DFT results

Within r²SCAN+rVV10 with HSE06 band edges, bcc W (110)/orthorhombic YF$_{3}$ (010) (remark: this method failed a lab check: a barrier's change between two metals on one substrate) is found to have an n-type Schottky barrier height of 3.42 eV and a p-type Schottky barrier height of 6.89 eV.
Nb$_{6}$C$_{5}$ on GaAs (100) was studied in r2SCAN meta-GGA, where its interface energy E$_{int}$ equals 0.96 J/m^2.
1L-WSTe/1L-MoTeS was studied in HSE06 with r²SCAN's spin-orbit shift (remark: unreliable, as it has next to no gap), where its theoretical bandgap of MoTeS equals 1.490 eV and its theoretical bandgap of WSTe equals 1.649 eV.
Pt$_{3}$In on AlN (000-1) was studied in r2SCAN meta-GGA, where its interface energy E$_{int}$ equals 1.68 J/m^2.